{"compound": "calcium nitride chloride(11-20) slab", "space_group": "P63/mmc", "system": "3.6 Å film", "method": "HSE06", "computed minimum direct energy gap [eV]": 1.889}